DFT results

scandium sesquiselenide (P$\bar{3}$m1, No. 164) by r2SCAN+rVV10 shifted to the HSE06 gap -> refractive index at long wavelengths 2.73, electronic permittivity 7.47, refractive index at 589 nm 3.04, birefringence at long wavelengths 0.250, birefringence at 589 nm 0.368, onset of direct absorption at 1 per μm 2.81 eV
CsMnP6O18 (P-1) by r2SCAN+U -> site moments (Mn) 2.60 μB
La3Cr2CmV2O12 (Pmm2) by r2SCAN+U -> field gradient Vzz (Cr) -1.10 ×10²¹ V/m², field gradient's asymmetry (Cr) 0.81, quadrupole coupling size (Cr) 3.98 MHz, highest NQR line (Cr) 2.20 MHz, field gradient Vzz (V) 7.43 ×10²¹ V/m², field gradient's asymmetry (V) 0.53
Dy$_2$MgSi$_2$ (P4/mbm, No. 127) by r²SCAN -> interband ε2 (0.5 eV) 20, interband ε2 (0.75 eV) 20, interband ε2 (1 eV) 16, interband ε2 (1.25 eV) 15, interband ε2 (1.5 eV) 16, interband ε2 (2 eV) 17